First-principles data

With GGA-PBE, we obtain for In3GaO6 (space group R3) (-3% biaxial strain in the (0001) plane) a calculated smallest valence-to-conduction band gap at the same k-point of 1.555 eV. With HSE06@PBE, we obtain for Ga$_{2}$InN$_{3}$ (space group #119) (+2% biaxial strain in (001), no Poisson relaxation) a calculated smallest valence-to-conduction band gap at the same k-point of 1.577 eV.